DFT results

tetragonal Ba₂SnSbO₆(101) surface (space group I4/mmm); r²SCAN+rVV10; surface energy: 1.13 J/m²
tetragonal Ca₄YO₅(100) surface (space group I4/m); r2SCAN meta-GGA; surface energy: 0.82 J/m²